First-principles data

## free-standing α-Ga2O3(11-20) slab (corundum, R-3c) with 6 cation layers, indexed on a 5.0 × 5.0 × 13.4 Å cell, with 4 H2O taken up on each face per 39 Å² cell
r2SCAN+rVV10 results
remark: not checked against measurements; some molecules are loosely bound and turn easily; sensitive to the arrangement of H
change from the bulk in the spacing between cation layers 1 and 2 (counted from the face with the higher vacuum level): 0.4 %
change from the bulk in the spacing between cation layers 2 and 3 (counted from the face with the higher vacuum level): -0.2 %
change from the bulk in the spacing between cation layers 3 and 4 (counted from the face with the higher vacuum level): -0.1 %
change from the bulk in the spacing between cation layers 4 and 5 (counted from the face with the higher vacuum level): -0.2 %
change from the bulk in the spacing between cation layers 5 and 6 (counted from the face with the higher vacuum level): 0.4 %

## a free-standing (100) film of 8 cation layers cut from tetragonal (P42/nmc) ZrO2, indexed on a 3.6 × 3.6 × 5.2 Å cell, in-plane lattice relaxed, with areas as cut, bare
r2SCAN+rVV10 results
remark: this method missed its lab check; the film left that phase as it relaxed, and what it became depends on the search
change from the bulk in the spacing between cation layers 1 and 2 (counted from the surface, mean of both faces): -39.1 %
change from the bulk in the spacing between cation layers 2 and 3 (counted from the surface, mean of both faces): 45.2 %
change from the bulk in the spacing between cation layers 3 and 4 (counted from the surface, mean of both faces): -31.8 %
change from the bulk in the spacing between cation layers 4 and 5 (counted from the surface, mean of both faces): 41.1 %

## free-standing Al2O3(001) (θ parent phase, C2/m, thickness of 6 cation layers), indexed on a 11.8 × 2.9 × 5.6 Å cell, 2×1 cell, with 5 H2O taken up on each face per 34 Å² cell
r2SCAN+rVV10 results
remark: not checked against measurements
change from the bulk in the spacing between cation layers 1 and 2 (counted from the surface, mean of both faces): 0.3 %
change from the bulk in the spacing between cation layers 2 and 3 (counted from the surface, mean of both faces): 0.1 %
change from the bulk in the spacing between cation layers 3 and 4 (counted from the surface, mean of both faces): 0.1 %

## Pca2_1 Hf0.5Zr0.5O2 (010) slab in vacuum (6 cation layers), polar axis c, Hf and Zr in alternate planes, bare
r2SCAN+rVV10 results
remark: this method missed its lab check
change from the bulk in the spacing between cation layers 1 and 2 (counted from the surface, mean of both faces): -3.4 %
change from the bulk in the spacing between cation layers 2 and 3 (counted from the surface, mean of both faces): 0.3 %
change from the bulk in the spacing between cation layers 3 and 4 (counted from the surface, mean of both faces): -0.7 %

## freestanding anatase (I41/amd) TiO2 (101) slab with 6 cation layers, bare
r2SCAN+rVV10 results
remark: this method missed its lab check
change from the bulk in the spacing between cation layers 1 and 2 (counted from the surface, mean of both faces): 0.3 %
change from the bulk in the spacing between cation layers 2 and 3 (counted from the surface, mean of both faces): -0.3 %
change from the bulk in the spacing between cation layers 3 and 4 (counted from the surface, mean of both faces): -0.3 %

## M-phase (P21/c) HfO2 (011) film with 5 layers of metal ions and vacuum on both sides, bare
r2SCAN+rVV10 results
remark: this method missed its lab check
change from the bulk in the spacing between cation layers 1 and 2 (counted from the face with the higher vacuum level): -2.9 %
change from the bulk in the spacing between cation layers 2 and 3 (counted from the face with the higher vacuum level): -1.5 %
change from the bulk in the spacing between cation layers 3 and 4 (counted from the face with the higher vacuum level): 5.5 %
change from the bulk in the spacing between cation layers 4 and 5 (counted from the face with the higher vacuum level): -17.0 %

## freestanding (0001)-oriented film of wurtzite AlN (P63mc, 10 cation layers thick), 2×2 cell, with 1 × (N³⁻ added on the positive face and N³⁻ taken off on the negative face) per 33 Å² cell
r2SCAN+rVV10 results
remark: not checked against measurements
change from the bulk in the spacing between cation layers 1 and 2 (counted from the polarization's positive face): -0.3 %
change from the bulk in the spacing between cation layers 2 and 3 (counted from the polarization's positive face): -0.1 %
change from the bulk in the spacing between cation layers 3 and 4 (counted from the polarization's positive face): -0.1 %
change from the bulk in the spacing between cation layers 4 and 5 (counted from the polarization's positive face): -0.1 %
change from the bulk in the spacing between cation layers 5 and 6 (counted from the polarization's positive face): -0.1 %
change from the bulk in the spacing between cation layers 6 and 7 (counted from the polarization's positive face): -0.1 %

## Pbcn SnO2 (100) slab model (α-PbO2 prototype, 6 cation layers, no substrate), indexed on a 4.7 × 5.7 × 5.2 Å cell, with 2 HF taken up on each face per 30 Å² cell
r2SCAN+rVV10 results
remark: not checked against measurements
change from the bulk in the spacing between cation layers 1 and 2 (counted from the surface, mean of both faces): 0.1 %
change from the bulk in the spacing between cation layers 2 and 3 (counted from the surface, mean of both faces): 0.1 %
change from the bulk in the spacing between cation layers 3 and 4 (counted from the surface, mean of both faces): 0.1 %

## freestanding (10-10)-oriented film of wurtzite ZnO (P63mc, 6 cation layers thick), 2×1 cell, with 2 HCl taken up on each face per 34 Å² cell
r2SCAN+rVV10 results
remark: not checked against measurements
change from the bulk in the spacing between cation layers 1 and 2 (counted from the surface, mean of both faces): 3.7 %
change from the bulk in the spacing between cation layers 2 and 3 (counted from the surface, mean of both faces): 0.4 %
change from the bulk in the spacing between cation layers 3 and 4 (counted from the surface, mean of both faces): 0.1 %